Simulation summary

## adsorbed F atom (F_ad) on free-standing monolayer 1T-ZrSe2
r2SCAN+rVV10 results
remark: depends on the cell's size; the same atoms are lower as another defect; such values missed their lab check
(0/+1) thermodynamic transition level above the valence band edge: -0.60 eV
(0/+1) thermodynamic transition level below the conduction band edge: 1.44 eV
ε(+1/0) − E_vac: -6.59 eV